First-principles data

At the r2SCAN+rVV10 level, CaGeF6 (R-3) shows a shear modulus of 20 GPa and an E of 46 GPa. According to r2SCAN+rVV10, ordered Ba$_{1.5}$Ca$_{0.5}$Zn (P4mm) has a shear modulus of 10 GPa and an E of 26 GPa.